DFT results

Experimentally, GaP (F-43m) has a work function of 4.8 eV. When the (0001) surface plane of GaP (gallium(III) phosphide) (R-3m, No. 166) (12.7 Å film) is calculated with PBEsol, the work function Φ is 4.49 eV.